DFT results

formula & symmetry & method & bulk modulus [GPa] \\
\hline
Pd$_2$NiCdO$_6$ & Cmmm, orthorhombic & r2SCAN+U & 206 \\
Ga$_2$Er$_{15}$Si$_{14}$ & Imm2, orthorhombic & r2SCAN+rVV10 & 100 \\